Computed values

Ca3 Sr1 Zn1(010) surface [Cm], t_film = 4.1 Å
functional: HSE12s
theoretical energy gap: 0.0 eV

PtAg3 [P-6m2], Pd substituting for Pt, 1 in 9
functional: DFT-PBEsol
substitutional energy: 0.0 eV

Bi1 I2 O2 Y1 [P4mm]
functional: DFT (LDA)
remark: doubtful: it includes the strain energy of another functional's geometry
ΔHf: -2.3 eV atom⁻¹

Co1 Nb1 P1 [P31m], neutral Va_Co defect, 27 atoms per supercell
functional: DFT-HSE06
near-Fermi-level density of states (DOS, window half-width ≈ 0.4 eV): 0.489 states/eV per atom

Ir4 Ta3 W1 [Pmmm], Au_Ir defect (next to 4 Ir, 6 Ta and 2 W), sublattice concentration 1/16
functional: DFT-PBEsol
substitutional energy: 1.0 eV

Mg1 Ni4 P2(11-20) surface [R-3m], t_film = 5.6 Å
functional: DFT-r2SCAN
near-Fermi-level density of states (DOS, window half-width ≈ 0.2 eV): 0.551 states/eV per atom

Co5 Y1 [P6/mmm], Cu_Co defect (6-fold site), dopant: Cu, 10%
functional: DFT (LDA)
near-Fermi-level density of states (DOS, window half-width ≈ 0.4 eV): 1.409 states/eV per atom
spin polarization P close to the Fermi level: -55.22 %
M_tot per cell: 11.39 μ_B
largest atomic spin magnetic moment: 1.387 μ_B

Ag3 Na1 S2 [Fd-3m], Ni_Ag defect, sublattice concentration 1/12
functional: mBJ
M_tot per cell: 1 μ_B
largest atomic spin magnetic moment: 0.994 μ_B

Al2 Cu1 Ni2 Pt1(110) surface [P4mm], t_film = 8.2 Å
functional: DFT-PBEsol
specific surface energy: 1.7 J/m2

KTlAu2I4 [I222]
functional: DFT-HSE06
length of lattice vector a: 8.557 Å
unit-cell edge length b: 8.646 Å
lattice parameter c: 9.077 Å
ρ: 5.663 g/cm3
mean distance to the closest neighbouring atom: 2.829 Å
average distance between Tl and its 14 nearest neighbours: 4.144 Å

Cs1 O4 Os1 Rb1 [I-4], Ca_Rb defect, sublattice concentration 1/4
functional: DFT-HSE06
remark: doubtful: it includes the strain energy of another functional's geometry
substitutional energy: -1.5 eV

Al1 Au8(101) surface [I4/mmm], t_film = 3.6 Å
functional: DFT-PBEsol
mean distance to the closest neighbouring atom: 2.663 Å
film thickness (nucleus to nucleus): 2.457 Å
minimum atomic pair distance r_min: 2.598 Å

Cu1 La2 Si1 [R3m], neutral O_i defect, 32 atoms per supercell
functional: DFT-HSE06
near-Fermi-level density of states (DOS, window half-width ≈ 0.4 eV): 0.540 states/eV per atom

Sc2CuGa3 [P3m1]
functional: HISS
theoretical energy gap: 0.0 eV

Fe4 Ru1 Ti5 [P4/mmm]
functional: DFT-r2SCAN
lowest Γ-point phonon frequency excluding acoustic modes (imaginary reported as negative): 76.82 cm-1

CoPtSe4 [P2/m]
functional: DFT (LDA)
theoretical energy gap: 0.0 eV

Hf2 Mg3 N6 Ti1, thin film exposing the (100) face, thickness t ≈ 13 Å (ordered-cell indices), Mn substitution at the outermost Mg sites
functional: PBEsol+DMFT
theoretical energy gap: 0.5 eV

As1 P5 [Cm]
functional: DFT (LDA)
theoretical energy gap: 0.2 eV

Ag2 Al2 Cu1 [R-3m], neutral Al_Ag defect, 35 atoms per supercell
functional: DFT-HSE06
near-Fermi-level density of states (DOS, window half-width ≈ 0.4 eV): 0.254 states/eV per atom

Ca2RhAl3 [P63/mmc], (10-10) surface, 14.4 Å film
functional: DFT-PBEsol
near-Fermi-level density of states (DOS, window half-width ≈ 0.2 eV): 0.581 states/eV per atom

As4 In2 Sr3 [C2/m], neutral Va_Sr defect (5-fold site), 27 atoms per supercell
functional: optPBE-vdW
remark: doubtful
M_tot per cell: 0.219 μ_B
largest atomic spin magnetic moment: 0.036 μ_B

Co2 Ir1 [P-3m1]
functional: DFT-PBEsol
remark: not the ground state
near-Fermi-level density of states (DOS, window half-width ≈ 0.4 eV): 1.162 states/eV per atom
spin polarization P close to the Fermi level: -17.98 %
largest atomic spin magnetic moment: 1.710 μ_B

Cr1 Mo2 N4 V1(11-20) surface [P3m1], t_film = 5.5 Å
functional: DFT-r2SCAN
WF: 4.1 eV

ZrTi2Ni9 [R-3m], (0001) surface, 12.5 Å film
functional: DFT-PBEsol
specific surface energy: 2.5 J/m2